Computed values

Zr2B3 in Cmcm by DFT (r2SCAN) => elastic constant (C44) 208 GPa, elastic constant (C55) 187 GPa, elastic constant (C66) 203 GPa
LuIr3B2 in P6/mmm by DFT (r2SCAN) => elastic constant (C11) 479 GPa, elastic constant (C12) 137 GPa, elastic constant (C13) 211 GPa, elastic constant (C33) 364 GPa, elastic constant (C44) 138 GPa
Ta2IrAl3 in P63/mmc by DFT (r2SCAN) => elastic constant (C11) 344 GPa, elastic constant (C12) 116 GPa, elastic constant (C13) 130 GPa, elastic constant (C33) 378 GPa, elastic constant (C44) 127 GPa
Sc3Ru2PtGa3 in P-62m by DFT (r2SCAN) => elastic constant (C11) 191 GPa, elastic constant (C12) 130 GPa, elastic constant (C13) 115 GPa, elastic constant (C33) 145 GPa, elastic constant (C44) 53.4 GPa
CaScIn2 in P4/mmm by DFT (r2SCAN) => elastic constant (C11) 96.5 GPa, elastic constant (C12) 15.8 GPa, elastic constant (C13) 42.0 GPa, elastic constant (C33) 92.5 GPa, elastic constant (C44) 45.4 GPa, elastic constant (C66) 41.2 GPa
Zr3NiIr2Zn2In in Amm2 by DFT (r2SCAN) => elastic constant (C44) 53.3 GPa, elastic constant (C55) 76.2 GPa, elastic constant (C66) 88.5 GPa
C6H5BKN3 in P-1 by r²SCAN+rVV10 => elastic constant (C11) 18.6 GPa, elastic constant (C12) 7.1 GPa, elastic constant (C13) 3.7 GPa, elastic constant (C22) 29.9 GPa, elastic constant (C23) 6.4 GPa, elastic constant (C33) 16.4 GPa
CrMn2GaC in P4/mmm by DFT (r2SCAN) => elastic constant (C11) 306 GPa, elastic constant (C12) 44.5 GPa, elastic constant (C13) 67.0 GPa, elastic constant (C33) 353 GPa, elastic constant (C44) 85.3 GPa, elastic constant (C66) 66.9 GPa